Q: What does DFT-HSE06 give for a freestanding sheet of hafnium(IV) telluride (remark: doubtful: this k-mesh is coarse for a metal)?
A: The work function is 4.69 eV.

Q: What does DFT-PBEsol give for ZnAl2ZrN4 (space group Pm, #6) (at 3 GPa)?
A: The longest distance from Zn to its first shell of neighbours is 2.022 Å and the change in volume is -1.677 %.

Task: estimate the DFT (LDA) result for Ba6ZrSnO2 (space group P4/mmm, #123).
Answer: formation energy -1.09 eV/atom

Q: What does DFT-HSE06 give for Li2TaAsO6 (space group P4/m, #83) (cell parameters taken from Li2TaNbO6)?
A: The calculated smallest direct gap is 2.221 eV.

Task: estimate the DFT-HSE06 result for ZrPtS4 (space group P2/m, #10) ((100)-plane biaxial strain: -0.8%).
Answer: calculated smallest direct gap 1.667 eV

Task: estimate the DFT (LDA) result for SbAlSeTe2 (space group R3m, #160).
Answer: formation energy -0.34 eV/atom

Task: estimate the DFT-PBEsol result for Ca2LaTaN4 (space group I-4m2, #119) (at 6 GPa).
Answer: volume 13.6 Å³/atom

Task: estimate the PBE+D3(BJ) result for ZnCu3O4 (space group I4mm, #107) (remark: without LO-TO splitting).
Answer: highest zone-center phonon 570 cm-1